Formula; Space group; Case; Theory; Remark; Result
AlH2 on the Al/Ru-terminated (110) surface of RuAl; -; -; RPBE//rev-vdW-DF2; the same calculation in rev-vdW-DF2 missed its lab check; formation energy relative to Al(s) and H2(g) -1.49 eV
the reaction SiH3N(CH3)2* → SiH2N(CH3)2* + H* on Ru/Si-terminated CsCl-type RuSi(110) precovered with 2.1 tmm per nm²; -; 0.97 nm² cell, tmm: trimethylenemethane; r2SCAN+rVV10//rev-vdW-DF2; the same calculation in rev-vdW-DF2 missed its lab check on clean surfaces' barriers; "ETS − E(gas-phase reactant) -1.62 eV; transition-state energy relative to that on the clean surface, both referenced to the gas phase 0.54 eV"
Si3N4 on the polar planes of Al0.25Ga0.75N; -; "N atom (bonded to 3 Si at 1.71 to 1.77 Å; 5.1 Å from the defect's centre; 3.9 Å into the amorphous Si3N4 from the interface at the metal face (0001) of Al0.25Ga0.75N) at an N vacancy (charge +1; 1.2 Å into the amorphous Si3N4 from the interface at the metal face (0001) of Al0.25Ga0.75N) in a stack"; HSE06 hybrid DFT; one small model of the interface; nitrogen partial atomic charge (IAO scheme, ground state) -1.10 e
baddeleyite (zirconia); -; defect pair of a strontium dopant on a zirconium site and a missing oxygen atom, minimum-energy configuration at every charge state; r2SCAN meta-GGA; not checked against measurements; "(0/-1) defect level above the top of the valence band 3.50 eV; pressure coefficient of ε(0/-1) − EV 1 meV/GPa; pressure coefficient of the (0/-1) transition level relative to the conduction band, as depth below the CBM -1 meV/GPa"
OsAl; Pm-3m; vacancy-assisted cobalt migration, Al sublattice, paired with V_Al, rich limits at the elemental references or the onset of spontaneous vacancy formation, other compounds not considered; optB86b-vdW on r2SCAN geometries; "the same calculation in r2SCAN missed its lab check; an upper bound; diffusion in real samples may be far faster"; "Ea for diffusion, equilibrium cv, Os-rich 5.72 eV; Ea for diffusion, equilibrium cv, Al-rich 6.45 eV"
ScF3(100) (5-fold-coordinated site); -; ligand transfer F* + SOCl2 → Cl* + SOFCl, which hands Cl to a top Sc atom (originally bonded to 5 F), 1.62 nm² supercell; r2SCAN+rVV10; -; "chlorine-scandium distance in the transition-state geometry, for the bond that forms 2.45 angstrom; sulfur-fluorine distance in the transition-state geometry, for the bond that forms 2.14 angstrom; r(S-Cl) at the TS, bond broken 2.79 angstrom; minimum possible magnitude of the TS imaginary frequency 94 cm^-1"
hydroxylated wurtzite ZnO(0001) (5.6 bridging OH/nm²); -; C atom (bonded to O, and to O and Zn of the surface) of intact adsorbed CO, coverage 0.92 × 10¹⁴ cm⁻²; PBEsol ΔSCF on r2SCAN+rVV10 geometries; "not checked against measurements; the slab has an unscreened polarization field; a bond of the surface opens"; C 1s XPS chemical shift referenced to the C atom bonded to O in the free CO molecule -6.27 eV
4H-silicon carbide; -; interstitial platinum atom, 4H polytype, charge +1, spin 1/2, about C1 symmetry, nucleus: C with 4 Si at 1.80 to 1.90 Å, 2.84 Å from the atom with the most spin; PBEsol on HSE06 geometries; -; "¹³C Fermi contact term a 18.4 MHz; b(¹³C) (where A∥ = a + 2b) 5.16 MHz; atomic spin population (Voronoi partitioning) 0.048 electrons"
OOH adsorbed on the Rh(111) surface precovered with 6.0 × 10^14 Cl atoms/cm²; -; supercell area of 1.01 nm²; r2SCAN+rVV10//rev-vdW-DF2; "the same calculation in rev-vdW-DF2 missed its lab check on clean surfaces; an adsorbed state may be short-lived; the slab's lower magnetic state isn't used"; ΔE_form (ref. H2O(g) and H2(g)) 3.62 eV
ferroelectric orthorhombic hafnium oxide; -; defect pair of a lanthanum dopant on a hafnium site and a lanthanum dopant on a hafnium site, charge -1, spin 1/2, about C1 symmetry, nucleus: Hf with 7 O at 1.99 to 2.23 Å, 2.2 Å from the atom with the most spin; r2SCAN on HSE06 geometries; "this charge is never the stable one; the defect's images may have set the spin's place; the electron may be partly the host's own; the isotropic part lacks core polarization"; "A_iso(¹⁷⁷Hf) -22.5 MHz; dipolar ¹⁷⁷Hf hyperfine coupling constant T (A∥ = a_iso + 2T) -0.69 MHz"
initially bare In0.5Ga0.5As(110), after adsorbing 1.4 Cl per nm²; -; 1.46 nm² cell; r2SCAN+rVV10; "a rebuilt layer, which a real surface needn't reach; the alloy is an ordered stand-in"; "average Bader charge on added Cl atoms bonded to 1 Ga and 1 In -0.67 e; mean length of the Cl–Ga bonds of added Cl bonded to 1 Ga and 1 In 2.378 angstrom; ⟨d_Cl–In⟩ for added Cl with 1 Ga and 1 In neighbors 2.756 angstrom"
amorphous oxide of In and Ga in the atomic ratio 1:1; -; O atom (neighbours Ga at 2.00 Å (which has 6 O), Ga at 2.01 Å (5 O), In at 2.09 Å (4 O), In at 2.36 Å (6 O)), sample 6, generated by quenching, no defect introduced; LAK ΔSCF on r2SCAN geometries; "not checked against measurements; a learned potential made the glass"; O 1s core-level shift (CLS) from the mean O binding energy in the pristine film -0.03 eV
the aqueous cleavage of the W-O bond of WO2(OH)-OWO2OH (a cluster model of WO3) by Cl⁻; -; 3 further explicit waters, etchant at 1 mol/L, a path on which the metal first binds the new group; LC-ωPBE-D3(BJ)/SMD//B3LYP-D4; "this method missed its lab check; no saddle was found, so a constrained structure stands in for it; includes the metal's uptake of water; the metal may hold too few waters; forms with a further bridge, which can be much lower, were left out"; G_rel(TS2) at 25 °C (W–O bond rupture, isolated reactants = 0) -10.0 kJ/mol
fluorine substituting for oxygen in amorphous Ga2O3; -; Ga–O bond distances of 1.84, 1.84 and 1.91 Å at this oxygen site before the defect is introduced; r2SCAN meta-GGA; "a learned potential made the glass; not checked against measurements; one site in one model; one of its charges may have a lower form; may include the glass's own relaxation; the ion has left its site, so it's more like an interstitial near a neutral vacancy; includes a lasting rearrangement of the glass"; (+1/-1) defect level below the bottom of the conduction band -0.28 eV
4-atom Re cluster on the bare TaC(100) surface; -; prior to any reaction with the substrate; r2SCAN+rVV10; this method missed its lab check; energy change on going from the flat-lying to the heaped or upright form 3.38 eV
solid CuTi2(OiPr)9Cl; -; molecular solid, P-1, 2 f.u. per primitive cell; rev-vdW-DF2; -; "average copper–chlorine bond length 2.197 angstrom; average titanium–oxygen bond length 1.992 angstrom; average copper–oxygen bond length 2.111 angstrom; mean bridged Cu-Ti distance 2.986 Å; mean d(Ti···Ti), bridged 3.060 angstrom; shortest intermolecular d(C···H) 2.80 angstrom"